## F segregated to the Σ3 (111)[1-10] symmetric tilt GB in body-centred cubic Mo, 1.45 solute atoms per nm²
RPBE results
remark: the same calculation in r2SCAN missed its lab check
segregation energy from its most stable site in bulk Mo (negative if bound) (most stable site): -2.07 eV